1. a-Al$_2$O$_3$ slab with 7.2 surface OH per nm², ethanol adsorbed, simulation cell cross-section 1.11 nm²: r²SCAN+rVV10 (remark: one patch of a glass that a learned potential made; the slab has a lower form) nearest-neighbor distance from the molecule's O to surface Al 1.98 Å, net QTAIM (Bader) charge of the adsorbed species 0.00 e